Calculated properties

Within r2SCAN, CrTaF6 (I4/mmm) is found to have a dNN(Ta–F) of 1.91 angstrom and a dNN(Cr–F) of 1.97 angstrom. Within r2SCAN with HSE06 band edges, N on O's site in K2Ge(IO3)6 (R-3) (site 18f at 0.08 0.16 0.1) is found to have an unpaired electron number in the q = +3 state of 0.00, an unpaired electron number in the q = +2 state of 1, an unpaired electron number in the q = +1 state of 0.00, an unpaired electron number in the q = 0 state of 1 and an unpaired electron number in the q = -1 state of 0.00.